Calculated properties

## substitutional Hf on the W site next to Se vacancy in freestanding 2H-WSe$_2$ monolayer
r2SCAN+rVV10 results
lowest-energy charge state for a mid-gap Fermi level: -1 e

## an adatom of Na on free-standing monolayer 2H-WS2
dielectric-dependent range-separated hybrid r2SCAN results
lowest-energy charge state for a mid-gap Fermi level: 1 e
q$_{max}$ (stable charge states): 1 e
smallest stable q (signed): 0.00 e